Crystal & Case & Theory & Remark & Result \\
\hline
non-crystalline InGaZnO$_4$ & Ga atom (bonded to 4 O; 3.79 Å from the defect) at an O vacancy (charge 0; the missing O was bonded to 1 In and 2 Zn; nearest metals Zn at 1.9 Å, In at 1.9 Å, Zn at 2.3 Å, Ga at 2.8 Å and Ga at 3.0 Å) & DFT (r2SCAN) & not checked against measurements; a learned potential made the glass; with the core hole its sign may differ & initial-state Ga 1s core-level binding energy shift relative to the Ga average in the defect-free film 0.42 eV; initial-state Ga 1s core-level binding energy shift relative to the same atom in the defect-free structure 0.04 eV \\
dissociative attachment process e + C$_2$HF$_5$ → F⁻ + CHF$_2$CF$_2$ in the gas phase & parent molecule: pentafluoroethane & r2SCAN-D4//ωB97X-D3(BJ) & not checked against measurements & 0 K thermochemical threshold energy 1.94 eV \\
reaction Ru(dmpd)* → Ru(CH3C(CH2)CC(CH2)CH3)* + H* on Ru(10-11) & dmpd: 2,4-dimethylpentadienyl & harmonic transition-state theory on RPBE//rev-vdW-DF2 & - & log10 of the rate constant of the forward reaction in s⁻¹ at 200 °C 5.3; log10 of the rate constant of the forward reaction in s⁻¹ at 300 °C 6.7; log10 of the rate constant of the forward reaction in s⁻¹ at 400 °C 7.7; log10(k$_{rev}$/s⁻¹) at 300 °C, per site at unit coverages 6.2 \\
the gas-phase reaction NO → N + O & - & a collision-limit estimate on ωB97M(2)//PBE0-D3(BJ) with Lindemann falloff & not checked against measurements & log10 of the upper limit to the rate constant in s⁻¹ at 300 °C in 100 Pa of N$_2$ -49.7 \\
transition state in the aqueous cleavage of the Al-O bond of [Al(OH)3-OSi(OH)3]⁻ (a cluster model of a silicate of Al) by acid hydrolysis with H3O⁺ & 3 further explicit waters, etchant at 1 mol/L, hydrolysis; at this point: Al-O breaks & ωB97M-V/SMD//B3LYP-D4 & - & Al-O Wiberg bond order (bond to the leaving group) 0.10; IAO net charge q(Al) of the central atom 1.53 e; leaving-oxygen IAO charge -0.88 e \\
hydroxylated ($\bar{1}$11) face of monoclinic-phase ZrO$_2$ bearing 4.5 bridging OH groups per square nanometer & surface O atom (bonded to O and 3 Zr; 1.1 Å below the adsorbate-free surface's top heavy atom) beside reacted F2 (split into 2 × F (on Zr)), surface coverage 0.75 nm⁻² & r2SCAN ΔSCF on r2SCAN+rVV10 geometries & its lab check passed, but had no case like this; other products may be lower & initial-state contribution to the O 1s core-level shift relative to the substrate peak 2.37 eV \\
isolated Cu adatom on H-terminated Ge(100)-(2×1) (one H per dimer atom) & - & r2SCAN+rVV10 & this method missed its lab check on barriers; the adatom is metastable, as it's lower once it enters or rearranges the surface & hopping barrier along the easiest diffusion direction 0.135 eV; hopping diffusion barrier along the second easiest direction 0.375 eV \\
α-quartz silicon(IV) oxide & Fe substituting for Si, charge +1, spin 3/2, about C2 symmetry, nucleus: O with 2 Si at 1.60 to 1.63 Å, 3.5 Å from the atom with the most spin, mean of 2 alike & r2SCAN on HSE06 geometries & - & oxygen-17 quadrupole coupling constant (QCC) -5.18 MHz; ∫(ρ↑ − ρ↓) dV over the atom's Voronoi cell 0.004 electrons \\
Be–Au pair (neutral atoms, isolated) & lowest electronic state obtained, classical binary collision, repulsive part of the potential only, energy in the centre-of-mass frame & scalar-relativistic ωB97M-V & not checked against measurements & σ$_{MT}$(E = 100 eV) 2.51 Å²; σ$_{MT}$(E = 300 eV) 1.42 Å²; σ$_{MT}$(E = 1000 eV) 0.658 Å²; σ$_{MT}$(E = 3000 eV) 0.290 Å² \\
gas-phase reaction Ru(OAc)2 → Ru(OAc) + OAc & - & a collision-limit estimate on PBE0-D3(BJ) & not checked against measurements & log10 of an upper bound on the high-pressure rate constant in s⁻¹ at 200 °C -27.6; log10 of an upper bound on the high-pressure rate constant in s⁻¹ at 300 °C -19.2; log10 of an upper bound on the high-pressure rate constant in s⁻¹ at 400 °C -13.3 \\
Si$_{27}$C$_{18}$O$_{45}$H$_{54}$ model of organosilicate glass (SiCOH) with a methyl-to-silicon ratio of 2:3 & reaction Si-O + H2S → Si-SH + H-O of one molecule with one Si-O bond, site selected for a low-energy activated complex, Si–O distance 1.63 Å, first shell of 3 O and 1 C for the attacked Si and 2 Si for the leaving O, Si–O–Si = 140° & PBE0-D3(BJ) on r2SCAN+rVV10 geometries & barely checked against measurements; the glass is a bond-switching model; probably about 0.2 eV too low, to judge by coupled cluster on molecules & energy of the activated complex relative to the free gas and the bare glass 1.37 eV; reaction barrier measured from the molecule's most stable state beside the bond 1.78 eV \\
Si$_{0.5}$Ge$_{0.5}$(100)-(2×1) with one H per dimer atom & etch step (*Ge)2(*GeH)SiH + H2O(g) → (*Ge)2SiH(OH) + *GeH2 (H2O breaking the Si-Ge dimer bond), initial Si site coordination: 1 H at 1.49 Å + 3 Ge at 2.38/2.39/2.44 Å, A$_{cell}$ = 1.22 nm² & RPBE//r2SCAN+rVV10 & r2SCAN+rVV10 missed its lab check on barriers; one random arrangement of the alloy & E$_a$ from the adsorbed state 1.22 eV; energy of the transition state relative to the isolated reactants 1.32 eV; reverse activation energy 1.48 eV; overall activation energy, taken as the largest climb from any state to a later one 1.32 eV \\
non-crystalline Ga$_2$O$_3$ & O atom (neighbours Ga at 1.85 Å (which has 3 O), Ga at 1.91 Å (5 O), Ga at 1.95 Å (5 O); 2.91 Å from the defect) at an O vacancy (charge +1; the missing O was bonded to 3 Ga; nearest metals Ga at 1.7 Å, Ga at 2.0 Å, Ga at 2.3 Å, Ga at 3.1 Å and Ga at 3.6 Å) & DFT (r2SCAN) & a learned potential made the glass; this form is never the stable one in HSE06 & local s spin magnetization inside the PAW sphere 0.006 electrons; p-electron spin moment of the atom within its PAW sphere 0.056 electrons \\
reaction Ni(tmeda)Cl2* → Ni(CH3N(CH2)CH2CH2N(CH3)CH3)Cl2* + H* on Ni/Si-terminated NiSi(111) precovered with 2.6 Si per nm² & 1.54 nm² cell, tmeda: tetramethylethylenediamine & optB88-vdW//rev-vdW-DF2 & the same calculation in rev-vdW-DF2 missed its lab check on clean surfaces' barriers; an adsorbed state may be short-lived & forward barrier E$_a$,fwd, referenced to the adsorbed reactant 2.02 eV \\
a 6-atom Mo cluster on bare C54-TiSi2(001) & unreacted with the surface & RPBE & the same calculation in r2SCAN+rVV10 missed its lab check; rests on an intact structure that is metastable against reacting with the surface; the thin slab distorts; the surface is metastable, as it has a lower form & energy of the heaped or upright form less the flat-lying form -0.21 eV \\
gaseous Cu(NH2)2 & name: diamidocopper & PBE0-D3(BJ)//ωB97X-D3(BJ) & not checked against measurements; the double hybrid and the other functionals disagree & IE_v 8.08 eV; vertical electron affinity (VEA) 1.13 eV; EA (adiabatic) 1.47 eV; vertical detachment energy (VDE) of the anion 2.28 eV \\
(212) twin boundary in rutile TiO2 & - & DFT (r2SCAN) & from thin grains and few k-points, so it can be tenths of an eV off; the two grains' band edges are offset, which narrows the gap; may depend on the cell's size & E$_{HOMO}$ − E$_{VBM}$,bulk -0.13 eV; lowest unoccupied level relative to the bulk conduction band minimum 0.11 eV \\
decomposition of adsorbed CCCCC to adsorbed CCC and adsorbed C2 on the Mo(321) surface & - & harmonic transition-state theory on RPBE//rev-vdW-DF2 & - & log10 of the rate constant of the forward reaction in s⁻¹ at 200 °C 7.4; log10 of the rate constant of the forward reaction in s⁻¹ at 300 °C 8.5; log10 of the rate constant of the forward reaction in s⁻¹ at 400 °C 9.2; log10(k$_{rev}$/s⁻¹) at 300 °C, per site at unit coverages 2.7 \\
diffusion of the Si vacancy in bulk fluorite NiSi2 & - & DFT (PBEsol) & not checked against measurements & migration activation energy 1.25 eV \\
Si(OSiH$_3$)$_2$F-OSiH$_3$ + HF$_2$⁻ + NH$_4$⁺ reaction (aqueous, Si-O cleavage, SiO$_2$ cluster model) & extra explicit H2O: 3, etchant: 1 mol/L, preassociated, mechanism: associative & B3LYP-D4/C-PCM & this method missed its lab check & free energy rise between the two structures that determine the ωB97M-V barrier (25 °C) 72.5 kJ mol⁻¹ \\
single Ta atom on free-standing ML 1T-TiS$_2$ with a top-bottom S vacancy pair at the shortest possible separation & - & HSE06+rVV10 on r2SCAN+rVV10 geometries & not checked against measurements; the empty opening is metastable; a trap on the path costs more to leave; assumes that the spin changes freely & energy barrier for passing through the monolayer from the landing site 0.84 eV \\
an extra Al atom in amorphous Si4O5N2 & charge +3, Fermi level at mid-gap, mean over cells' lowest sites & HSE06 on r2SCAN geometries & not checked against measurements; a learned potential made the glass & insertion energy relative to an isolated Al atom 0.67 eV \\
initial complex formed by MoCl$_4$ and SiH$_4$ en route to Mo(SiH$_3$)Cl$_3$ and HCl via gas-phase silylation & total spin 1 & ωB97M-V//ωB97X-D3(BJ) & not checked against measurements & enthalpy at 298 K with respect to the infinitely separated reactants -8.1 kJ mol⁻¹ \\
reaction B(SiCl$_3$)Cl$_2$(g) + e⁻ → BCl$_2$⁻(g) + SiCl$_3$(g) & - & ωB97M-V//ωB97X-D3(BJ) & not checked against measurements & 0 K thermochemical threshold energy 2.39 eV \\
dissociative electron attachment to gas-phase TiCl$_2$Br yielding TiClBr⁻ + Cl & - & B2GP-PLYP-D3(BJ)//ωB97X-D3(BJ) & not checked against measurements; a ground state's spin is unsure & 0 K thermochemical threshold energy 3.18 eV \\
amorphous Ga-Zn oxide (Ga:Zn = 5:1) & Ga atom (neighbours O at 1.86, 1.87, 1.91 and 1.91 Å; nearest metal Ga at 2.84 Å; 1.83 Å from the defect) at an O vacancy (charge +1; the missing O was bonded to 3 Ga; nearest metals Ga at 1.7 Å, Ga at 1.8 Å, Ga at 2.3 Å, Ga at 3.4 Å and Ga at 3.4 Å) & LAK on r2SCAN geometries & a learned potential made the glass; this form is never the stable one in HSE06 & local s spin magnetization inside the PAW sphere 0.016 electrons; p-electron spin moment of the atom within its PAW sphere 0.028 electrons; d-projected spin population within the atomic PAW sphere 0.016 electrons \\
surface reaction cyclo[C(CHCH$_2$)CHCHCHCH](ads) → cyclo[C(CHCH$_2$)CCHCHCH](ads) + H(ads) on IrSi(011) (Si termination, b < a < c setting) & - & harmonic transition-state theory on rev-vdW-DF2 & this method missed its lab check on barriers & log10 of the rate constant of the forward reaction in s⁻¹ at 200 °C 2.1; log10 of the rate constant of the forward reaction in s⁻¹ at 300 °C 4.1; log10 of the rate constant of the forward reaction in s⁻¹ at 400 °C 5.5; log10(k$_{rev}$/s⁻¹) at 300 °C, per site at unit coverages 3.5 \\
gas-phase dissociative electron attachment e⁻ + GaH(OtBu) → Ga(OtBu) + H⁻ & - & PBE0-D3(BJ)//ωB97X-D3(BJ) & not checked against measurements & 0 K thermochemical threshold energy 0.47 eV \\
polar orthorhombic Pca2₁ Hf$_{0.5}$Zr$_{0.5}$O$_2$ with Al on an Hf site paired with a vacant O site at the 180° domain wall on (010) & polar layers in register with no change of tetragonal pattern, alternating cation planes normal to c, complex with q = +1 at (0, 0, 0) and (-0.25, -0.25, 0.25) referred to the non-polar parent cell, O site in 3-fold coordination, domain boundary area of 53 Å² per complex, boundary moving while oxygen ions remain in their cation tetrahedra & HSE06 on r2SCAN+rVV10 geometries & not checked against measurements; the wall slides freely from some places; only estimated from the clean wall's barrier; uncorrected for its images' field, which can attract the wall & largest overall uphill energy for the domain wall to get past the defect, easier of the two directions 1.255 eV; highest overall energy barrier for domain-wall motion past the defect in the harder direction 1.348 eV \\
diamond cubic elemental silicon & interstitial Si paired with Ge at a substitutional site, charge +1, spin 1/2, about Cs symmetry, nucleus: Si with 5 Si at 2.35 to 2.47 Å, 2.41 Å from the atom with the most spin, mean of 2 alike & hybrid DFT (HSE06) & this charge is never the stable one; the isotropic part lacks core polarization & isotropic hyperfine constant a(²⁹Si) -41.0 MHz; ²⁹Si dipolar hyperfine coupling T (A∥ = a$_{iso}$ + 2T) -3.22 MHz \\
gas-phase dissociative electron attachment e⁻ + TaCl5(PMe3) → TaCl4(PMe3) + Cl⁻ & - & ωB97M-V//ωB97X-D3(BJ) & not checked against measurements & 0 K thermochemical threshold energy 0.01 eV \\
interface of fcc Cu and I4/mmm Al$_4$Ca with Cu(111) ∥ Al$_4$Ca(100) & sequence from the lowest layer up, 26:3 near-coincidence of surface cells, strains within 2%, 8° rotation between one crystal's close-packed rows and the next's & DFT (r2SCAN) & this method missed its lab check; an idealized interface & Cu/Al$_4$Ca work of adhesion, Cu lower and Al$_4$Ca upper 2.21 J/m² \\